Compound & Space group & System & Theory & Remark & Result & experimental value \\
\hline
PbY2O2 & I4/mmm & (105) facet & DFT-r2SCAN & - & WF 3.4 eV & - \\
Tm2Ni2Pb & Cmmm & - & DFT-r2SCAN & - & V/N 20 Å^3/atom & - \\
HfTi2N & Cmmm & - & DFT-r2SCAN & - & rigidity modulus 102 GPa; Young's modulus (Y) 251 GPa & - \\
pyrochlore Cd2Ta2O7 & - & - & r2SCAN+rVV10 & - & mass density 8.34 g/cm3; E_hull (compound itself excluded from the hull) -25 meV atom⁻¹; cohesive energy per atom 6.08 eV/atom & - \\
spinel Co3O4 & - & - & r2SCAN+rVV10 & - & E_form -1.4 eV/atom & formation enthalpy -891 kJ/mol (298 K) \\
CdZn2Te3 & Imm2 & neutral Cd vacancy, Cd-rich & r2SCAN+rVV10 & - & ΔEf 2.5 eV & - \\
Sr2Ca2Mg & I4/mmm & - & r2SCAN+rVV10 & - & total magnetic moment per atom 0.0 μB per atom & - \\
Lu2Ge2O7 & C2/m & (110) facet & DFT-r2SCAN & - & ionization energy 7.1 eV & - \\
Cd8Si8Sb15O & C2 & - & HSEsol & - & E_form 0.0 eV/atom & - \\
Fe5Ni4 & I4/mmm & (110) facet & DFT-r2SCAN & - & WF 4.6 eV & - \\
AgPbBr3 & Cmcm & - & DFT-HSE06 & - & theoretical bandgap energy 3.0 eV & - \\
Ti3V & Immm & (011) facet & DFT-r2SCAN & - & WF 3.4 eV & - \\
Co2B & I4/mcm & - & DFT-r2SCAN & - & incompressibility 281 GPa & - \\
Cu16ScIn7Al8Se16S16 & P1 & - & r2SCANh & - & total magnetic moment per atom 0.0 μB per atom & - \\
NaCa3VN4 & P-1 & - & DFT-r2SCAN & - & theoretical bandgap energy 2.2 eV & - \\
ordered Cd0.25Zn0.75Te & I-42m & - & DFT-r2SCAN & - & V/N 30 Å^3/atom & - \\
RbLaF4 & Pnma & - & DFT-r2SCAN & - & E_form -4.0 eV/atom & - \\
Nd8AlCr7O24 & P-1 & - & r2SCAN+U & - & rigidity modulus 101 GPa; Young's modulus (Y) 259 GPa & - \\
VSbO4 & I41md & - & r2SCAN (on a learned potential's structures, which DFT didn't relax again where its forces were small, with any size correction from that potential's own relaxations) & - & diffusion barrier of interstitial copper along the most favourable path 0.227 eV & - \\
BaAg2SnS4 & I-42m & - & r2SCAN+rVV10 & - & total magnetic moment per atom 0.0 μB per atom & - \\
Mn3Co8Si5 & Pm-3m & - & DFT-r2SCAN & - & incompressibility 238 GPa & - \\
FeAl4 & Im-3m & - & r2SCAN with the RPA's correction & - & RPA-corrected mean E_vac for a set of vacancies 1.22 eV & - \\
Tl2Zr3Te6 & C2/m & - & r2SCAN+rVV10 & - & V/N 32 Å^3/atom & - \\
BaIn4 & I4/mmm & (100) facet & DFT-r2SCAN & on (100), next to Ba and In & adsorption energy ΔE_ads of NH3 dissociated into neighboring fragments, calculated with r2SCAN -0.37 eV & - \\